An O atom (bonded to 1 Ga and 3 Zn; 2.86 Å from the defect) at interstitial H (charge -1; as H on metal; nearest metals Zn at 1.6 Å, Zn at 1.7 Å, Zn at 2.9 Å, Ga at 3.0 Å and Zn at 3.2 Å) in gallium zinc oxide (amorphous, 1 Ga per 2 Zn) was studied in r²SCAN (remark: such values missed their lab check; a learned potential made the glass; usually not the lowest form at this charge), where its C_Q (e²qQ/h) of ¹⁷O equals -1.94 MHz and its asymmetry η_Q of the quadrupole coupling tensor equals 0.38.